At the DFT (PBEsol) level, NbCo2B4 (Immm) shows a near-Fermi-level density of states (DOS, window half-width ≈ 0.2 eV) of 0.290 states/eV per atom, a GH of 205.5 GPa, a polycrystalline Young's modulus (Hill) of 504.8 GPa, a polycrystalline Poisson's ratio ν (Hill average) of 0.228, a longitudinal wave velocity of the polycrystalline aggregate of 8.961 km s⁻¹ and a polycrystalline transverse sound velocity of 5.318 km s⁻¹.

At the AM05 level, hexagonal LiO (P63/mmc) shows an orientationally averaged effective hole mass (harmonic average) of 3.009 m_0.

According to DFT-LDA, Mn₆CN₂ (P3̄1m, trigonal) (remark: doubtful: it relaxed to a cell whose proportions differ from the given one's by over 8%) has a near-Fermi-level density of states (DOS, window half-width ≈ 0.2 eV) of 1.100 states/eV per atom, a GH of 163.1 GPa, a polycrystalline Young's modulus (Hill) of 425.1 GPa, a C11 of 546.4 GPa, a C12 of 236.8 GPa and a C13 of 272.7 GPa.

According to HSE06 hybrid DFT, ordered Si₀.₇₅Ge₀.₂₅C (Amm2, orthorhombic) (pressure: 6 GPa) has a unit-cell parameter a of 3.084 Å, a lattice constant b of 7.422 Å, a length of lattice vector c of 7.559 Å, a density ρ of 3.934 g cm⁻³, an avg. NN distance rNN of 1.859 Å and a d_min(C–first shell) of 1.848 Å.

At the r2SCAN meta-GGA level, ZnPbTi4N2 (P-6m2) (+1.6% biaxial strain in the (0001) plane) shows a near-Fermi-level density of states (DOS, window half-width ≈ 0.2 eV) of 0.576 states/eV per atom, an energy relative to the unstrained structure of 5.277 meV per atom and a half-trace of the in-plane stress tensor (compression negative) of 3.965 GPa.

At the TPSSh level, SrBi2TiO6 (R3) (at 12 GPa) shows a theoretical band gap of 3.60 eV.

According to AM05, SnSTe (I212121) has a theoretical band gap of 0.99 eV.

According to HSE06 hybrid DFT, LiVPtHg (F4̄3m, cubic) has a density ρ of 12.55 g cm⁻³, an avg. NN distance rNN of 2.691 Å, a unit-cell parameter a of 6.215 Å and a mean distance between the mercury site and the 8 closest atoms of 2.691 Å.

According to DFT-LDA, Ti₂NbMn₃ (P4/mmm, tetragonal) (-2.25% axial strain in the [001] direction) has a V/N of 12.6 Å³ per atom.

At the evGW@r2SCAN level, Ga₂F₃ (C2/m, monoclinic) shows a theoretical smallest direct gap of 5.027 eV and an optical transition energy (median) of 8.170 eV.

At the revPBE0 level, MgPb₃S₃Se (R3m, rhombohedral) shows a theoretical band gap of 1.33 eV.

According to r2SCAN meta-GGA, WRh₇ (Fm3̄m, cubic) has a formation energy of -0.11 eV atom⁻¹.

At the PET-OMAD-S+D3(BJ) (machine-learned potential) level, KSrP (P4/nmm, tetragonal) shows a min. optical phonon freq. at Γ (imag. as negative) of 32.12 1/cm.

At the HSEsol level, As2S2Se (R-3m) (on the lattice of Sc2S2Se) shows a theoretical smallest direct gap of 1.202 eV and an orientationally averaged effective hole mass (harmonic average) of 0.578 m_0.

According to GLLB-SC, BeZn3Se4 (P-43m) (-3% uniaxial strain along [001]) has an effective mass of electrons of 0.16 m_0.

At the r2SCAN meta-GGA level, PtPdGeSi (Pm) shows a d_min(Pt–first shell) of 2.400 Å and a longest Pt–X distance (X = first-shell neighbor) of 3.079 Å.